| Formula | Space group | Case | Theory | Lowest Γ-point optical phonon frequency (PBEsol, negative if imaginary) [cm-1] | ω_max(Γ) (PBEsol, no NAC) [cm-1] | PBEsol-calculated frequency of the lowest-lying cell-doubling phonon (negative for an unstable mode) [cm-1] | Most negative phonon frequency (PBEsol, 0 if no imaginary modes) [cm-1] | Maximum phonon frequency (PBEsol) [cm-1] |
|---|---|---|---|---|---|---|---|---|
| tetragonal Ag2 Ba1 Ge1 S4 | I-42m, #121 | element: Ag | PBEsol, harmonic | -14 | 386 | 21 | -14 | 402 |